{"formula": "Ag4Ni3Sb2O10", "sg": "C2/m", "xc": "r2SCAN+U", "bulk modulus [GPa]": 123}
{"formula": "Sc3Ni20B6", "sg": "Fm-3m", "xc": "r2SCAN", "bulk modulus [GPa]": 224}
{"formula": "intermetallic Ta4Zn5", "sg": "I4/mmm", "xc": "r2SCAN", "bulk modulus [GPa]": 149}
{"formula": "Sc4B3C4", "sg": "Cmmm", "xc": "r2SCAN", "bulk modulus [GPa]": 153}